Simulation summary

* monoclinic Au₄InSb [P2/c, #13]: DFT-r2SCAN Au 5d PDOS per atom integrated over occupied states 9.7, normalized first moment of the occupied Au 5d projected density of states about EF -4.62 eV, In 5s PDOS per atom integrated over occupied states 1.4, normalized first moment of the occupied In 5s projected density of states about EF -5.91 eV, In 5p PDOS per atom integrated over occupied states 2.2, normalized first moment of the occupied In 5p projected density of states about EF -3.79 eV